Compound & Space group & System & Theory & Remark & Result \\
\hline
unsupported 8-cation-layer HfO$_{2}$ (011) slab cleaved from the monoclinic P21/c phase & - & HF adsorbed on both faces, 3 per 37 Å² on each & LDA on r2SCAN+rVV10 geometries & not checked against measurements & E$_{surf}$ (mean of both faces, relative to the crystal and free HF at 0 K) -1.05 J/m^2; E − E$_{ref}$ (ref.: bulk monoclinic P21/c with isolated HF at 0 K) -306.3 meV per cation; binding energy per adsorbed HF relative to the pristine film (negative for favorable binding) -2.238 eV \\
monoclinic ZrO$_{2}$ & - & Si$_\text{O}$ center, Wyckoff 4e, neighbour shell 3 × Zr + 1 × O, d$_{avg}$ = 2.21 Å & r2SCAN with HSE06 band edges & an unsure finite-size correction; such peaks were too low in GaN & emission peak energy for radiative electron capture in charge state +5 1.43 eV \\
β-Si3N4 & P63/m & Y on Si's site, in its lowest form at each charge & DD-r2SCAN & the supercell may bias an open shell's anisotropy; not checked against measurements & biaxial strain coefficient of the formation energy ((001) plane, tensile strain positive) in charge state +1, Fermi energy at the valence-band maximum -361 meV/%; rate of change of the formation energy with uniaxial-stress tensile strain along [100], q = +1, Fermi energy at the valence band edge, lowest value over orientations -285 meV/%; max. dE_f/dε over orientations (uniaxial stress ∥ [100], tensile ε > 0, q = +1, E$_{F}$ = E$_{VBM}$) 81 meV/% \\
gaseous SiHF3 & - & name: trifluorosilane & r2SCAN-D4//ωB97X-D3(BJ) & this method's mean absolute error is over its lab check's limit; the ion is at best metastable & adiabatic EA -0.56 eV \\
amorphous In-Ga oxide (In:Ga = 2:1) & - & O atom (bonded to 3 In and 1 Ga; 2.02 Å from the defect) at interstitial H (charge -1; as a hydroxyl; nearest metals Ga at 2.3 Å, In at 2.6 Å, Ga at 2.7 Å, In at 3.0 Å and Ga at 3.5 Å) & HSE06 on r2SCAN geometries & such values missed their lab check; a learned potential made the glass; it may ionize in a larger cell; metals trap two of the electrons, and in HSE06 such forms are almost never as stable as charge +1; includes a lasting rearrangement of the glass & electric quadrupole coupling constant C_Q of the O-17 nucleus -4.24 MHz \\
isolated system of one neutral vanadium atom and one neutral barium atom & - & for the lowest-energy unrestricted determinant found & scalar-relativistic LDA & unlike r2SCAN's & N$_{α}$ − N$_{β}$ at R = 1.8 Å 3 \\
Ru(acac)(CO)* → Ru(CO)* + acac* on Ru(10-15) & - & acac: acetylacetonate & rev-vdW-DF2 & this method missed its lab check; the barrier may be too low, as DFT didn't follow the whole path & intrinsic activation energy of the surface step, from the adsorbed reactant 0.49 eV \\
CCO* → C2* + O* on Mo(111) & - & - & harmonic transition-state theory on RPBE//rev-vdW-DF2 & - & log10 of the forward rate constant in s⁻¹ at 200 °C 5.5; log10 of the forward rate constant in s⁻¹ at 300 °C 6.8; log10 of the forward rate constant in s⁻¹ at 400 °C 7.8; common logarithm of the rate constant of the back reaction in s⁻¹ per site, at 300 °C and unit coverages -1.2 \\
isolated system of one neutral germanium atom and one neutral tin atom & - & putative electronic ground state & scalar-relativistic r2SCAN & - & energy of the HOMO with the atoms 1.3 Å apart -6.68 eV; energy of the HOMO with the atoms 1.4 Å apart -6.45 eV; energy of the HOMO with the atoms 1.5 Å apart -6.24 eV; energy of the HOMO with the atoms 1.6 Å apart -6.04 eV; energy of the HOMO with the atoms 1.8 Å apart -5.68 eV; energy of the HOMO with the atoms 2 Å apart -5.31 eV \\
clean Cu(111) & - & surface Cu atom (bonded to 9 Cu, and to I of the adsorbate; level with the adsorbate-free surface's top heavy atom; one of 11 alike) beside reacted GeI4 (split into GeI (on Cu) and 3 × I (on Cu)), adsorbate coverage of 1.14 per nm² & PBEsol ΔSCF on r2SCAN+rVV10 geometries & its lab check passed, but had no case like this; other products may be lower & binding energy E$_{b}$ of the copper 2p3/2 level with respect to the Fermi energy after calibration to one experimental line 932.72 eV; Cu 2p3/2 chemical shift referenced to the substrate's own Cu 2p3/2 line -0.09 eV \\
outward diffusion of N at the ferromagnetic Co(0001) surface & - & 2.1 N nm⁻², initial state: lowest-energy site 2.15–4.3 Å deep, final state: lowest-energy site ≤ 2.15 Å deep & r2SCAN+rVV10 + harmonic transition-state theory on rescaled rev-vdW-DF2 geometries and vibrations & - & log10 k (k in s⁻¹) at 200 °C -5.6; log10 k (k in s⁻¹) at 300 °C -2.3; log10 k (k in s⁻¹) at 400 °C -0.1 \\
interstitial hydrogen in amorphous indium gallium zinc oxide (In:Ga:Zn = 2:1:2) & - & number of atoms: 161, sample index: 2, Fermi level: CBM, reference: ½H$_{2}$ & HISS & a learned potential made the glass; the activation energy is too high, to judge by measurements; the highest saddle's energy is only estimated & E$_{form}$,min + E$_{mig}$ (long-range), charge +1 0.52 eV \\
peroxide O-O dimer (self-trapped holes, defect charge +2) in amorphous In-Ga-O (1:2 In:Ga) & - & on atoms within a few Å of an O site at the VBM, initially bonded to Ga (1.87 Å), In (2.02 Å) and In (2.05 Å) & HISS & a learned potential made the glass; not checked against measurements, and a related check on crystals missed; one site in one model & E$_{c}$ − ε(0/+2) 1.95 eV; ε(0/+2) − E$_{v}$ 1.77 eV \\
OH⁻ attack in water that opens the SiF$_{2}$O(SiH$_{2}$O) ring (a cluster mimicking strained SiO$_{2}$) at the Si–O bond of SiF$_{2}$-O & - & associative pathway, 3 additional explicit waters, etchant concentration 1 mol/L & ωB97M-V/SMD//B3LYP-D4 & this method missed its lab check; rough, as its top isn't a saddle & Gibbs free energy barrier at 25 °C (largest rise from the reactants or any preceding minimum) 36.1 kJ mol⁻¹; log10 of the pseudo-first-order Eyring rate constant per bond in s⁻¹ at 25 °C and 1 mol/L etchant 6.5 \\
mono-Cl-terminated Si(100)-(2×1) (one Cl bonded to each dimer atom) & - & etch step (*Si)GeCl3 + Cl(g) → *Si• + GeCl4(g) (Cl• breaking the last Ge-Si back bond, from the Ge side; once the site has reacted with 2 Cl2; Ge in place of the reacting Si atom), surface unit cell of 1.18 nm² & HSE06-D3(BJ)//r2SCAN+rVV10 with a CCSD(T) cluster correction & this method missed its lab check on barriers; a lower path may exist; includes the strain of a crowded layer; semilocal DFT tends to lower or remove radicals' barriers; without the halogen atom's spin-orbit coupling & transition state energy with respect to the separated reactants 0.44 eV \\
Q³ α-cristobalite SiO$_{2}$(101) surface (4.9 SiOH nm⁻²) & - & band of the O-H stretch of hydrogen-bonded OH bonded to Si (the 3rd highest in wavenumber of 3 such; one mode per cell) at the reacting site after the step O-H* + Si(nPr)(OMe)3 → O-Si(nPr)(OMe)2* + MeOH, 1.6 nm² supercell & DFT (PBEsol) & the product may have lower forms & average length of the stretching bonds 1.006 Å \\
normal spinel MgAl$_{2}$O$_{4}$ & - & N$_\text{O}$ center, Δμ$_{i}$ = 0 for all elements, relative to the elemental phases & rev-vdW-DF2 with HSE06 band edges & not checked against measurements & formation energy with the Fermi level at midgap 5.35 eV; thermodynamically stable charge state at E$_{F}$ = E$_{VBM}$ + E$_{g}$/2 -1 e \\
gaseous SiH(iPr) & - & name: hydrido(isopropyl)silicon & ωB97M-V//ωB97X-D3(BJ) & not checked against measurements & adiabatic ionization energy 7.92 eV \\
gaseous SnCl4(SMe2)⁻ & - & doublet, anion of: tetrachloro(dimethyl sulfide)tin & ωB97X-D3(BJ) & - & net atomic charge of tin in the Hirshfeld scheme 0.33 e; lowest Hirshfeld (stockholder) charge at any one chlorine centre -0.36 e; maximum Hirshfeld atomic charge q$_{max}$(Cl) -0.28 e; Hirshfeld charge on the dimethyl sulfide ligand 0.01 e; Hirshfeld ρ$_{s}$(Sn) 0.40; minimum Cl atomic spin population (Hirshfeld) 0.05 \\
Al substituting for Ti in a stack of amorphous Al$_{2}$O$_{3}$ sandwiched between TiN(001) electrodes & - & interface 1, first electrode layer from the oxide, 5 nitrogen and 1 oxygen neighbours, N = 8.6×10¹³ cm⁻² & LAK & one site in one model; not checked against measurements & E$_{form}$ at the electrode's E$_{F}$, chemical potentials from fcc Al and hcp Ti 1.42 eV \\
Σ51 (551)[1-10] symmetric tilt grain boundary in rock-salt TiC & - & - & r2SCAN meta-GGA & not checked against measurements & GBE 1.848 J/m^2; interface excess volume per area 0.23 Å \\
gaseous (benzene)(1,3-cyclohexadiene)ruthenium (Ru(C6H6)(chd)) & - & C atom (bonded to H, 2 C and Ru; C-C 1.41 to 1.42 Å, C-Ru 2.24 Å; one of 6 alike), isolated molecule & HSE06 ΔSCF on r2SCAN+rVV10 geometries & its lab check passed, but lacked some of these elements & C 1s core ionization energy (vacuum-level reference, calibrated using one measured peak) 290.40 eV; ΔBE(C 1s) vs. gas-phase CH$_{4}$ (reference C bonded to 4 H) -0.44 eV \\
[VO(O$_{2}$)(H$_{2}$O)$_{4}$]⁺ cation in water & - & distorted pentagonal bipyramidal, singlet, ligand bound by 2 O; ligand, in any protonation state: peroxide & B3LYP-D4/C-PCM with no outer waters & - & bond distance R(V–O) to the ligand 1.848 Å; bond length R(V–O$_{oxo}$) 1.576 Å; r$_{min}$(V–O$_{water}$) 2.089 Å; largest V–O$_{w}$ bond distance 2.269 Å \\
an isolated pair of neutral Mo and Os atoms & - & lowest electronic state found, classical scattering by the repulsive part of the potential, by centre-of-mass energy & scalar-relativistic LDA & not checked against measurements & elastic momentum-transfer cross section Q$_{m}$ at 100 eV 4.67 Å²; elastic momentum-transfer cross section Q$_{m}$ at 300 eV 3.23 Å²; elastic momentum-transfer cross section Q$_{m}$ at 1000 eV 1.94 Å²; elastic momentum-transfer cross section Q$_{m}$ at 3000 eV 1.09 Å² \\
the gas-phase dissociative ionization e⁻ + ReCl → Re + Cl⁺ + 2 e⁻ & - & - & B2GP-PLYP-D3(BJ)//ωB97X-D3(BJ) & not checked against measurements; includes a large, rough spin-orbit shift; a ground state's spin is unsure & thermochemical threshold E$_{th}$(0 K) 16.22 eV \\
isolated system of one neutral silver atom and one neutral thallium atom & - & for the lowest-energy unrestricted determinant found & scalar-relativistic r2SCAN & - & ⟨S²⟩(R = 0.4 Å) 0.00; ⟨S²⟩(R = 0.45 Å) 0.00; ⟨S²⟩(R = 0.5 Å) 2.01; ⟨S²⟩(R = 0.6 Å) 2.01; ⟨S²⟩(R = 0.7 Å) 2.01; ⟨S²⟩(R = 0.8 Å) 2.01 \\
antipolar Hf$_{0.25}$Zr$_{0.75}$O$_{2}$, orthorhombic, SG 61 (Pbca) & - & zero stress, one Zr$_{24}$Hf$_{8}$O$_{64}$ special quasirandom structure (SQS) & r2SCAN+rVV10 & - & effective coordination number (ECN) of Hf 6.9; mean bond distance of Hf to its bonded neighbours 2.137 Å; effective coordination number (ECN) of Zr 6.8; mean bond distance of Zr to its bonded neighbours 2.149 Å; effective coordination number (ECN) of O 3.5; mean bond distance of O to its bonded neighbours 2.144 Å \\
interface between two C11b MoSi$_{2}$(110) slabs with an interlayer of 7.1 S atoms per nm² & - & listed in order from bottom to top, close-packed rows aligned in plane & r2SCAN meta-GGA & an idealized interface & Bader net charge per nm² of interface, S -8.7 e/nm² \\
the gas-phase ion-pair formation e⁻ + AlCpCl → AlCl⁺ + Cp⁻ + e⁻ & - & - & r2SCAN-D4//ωB97X-D3(BJ) & not checked against measurements & thermochemical threshold E$_{th}$(0 K) 9.11 eV \\
the second intermediate in the aqueous cleavage of the Si-O bond of Si(OH)F2-OSiH3 (a cluster model of SiO2) by HF with H3PO4 & - & 3 further explicit waters, etchant at 1 mol/L, its parts already together, associative path; at this point: adduct & ωB97M-V/SMD//B3LYP-D4 & - & bond order (Wiberg) of the Si–O linkage to the departing fragment 0.41; q$_{IAO}$(central Si) 2.03 e; IAO charge on the leaving O -0.86 e \\
the gas-phase ion-pair formation e⁻ + HfCl3(OCH2CF3) → HfCl2(OCH2CF3)⁺ (rearranged) + Cl⁻ + e⁻ & - & - & ωB97M-V//ωB97X-D3(BJ) & not checked against measurements & thermochemical threshold E$_{th}$(0 K) 8.34 eV \\
gaseous CoCl(CO)2 & - & name: dicarbonylchlorocobalt & r2SCAN-D4//ωB97X-D3(BJ) & the singlet is spin-contaminated, so the true gap is probably about twice this & E(singlet) − E(triplet) 0.46 eV \\